Simulation summary

- CuMgAs (space group P4/nmm): r2SCAN Mg-projected mean phonon frequency 206 cm-1, Cu-projected mean phonon frequency 108 cm-1, As-projected mean phonon frequency 153 cm-1
- RhEuSr3O6 (space group R-3c): r2SCAN Sr-projected mean phonon frequency 142 cm-1, Eu-projected mean phonon frequency 148 cm-1, Rh-projected mean phonon frequency 247 cm-1, O-projected mean phonon frequency 373 cm-1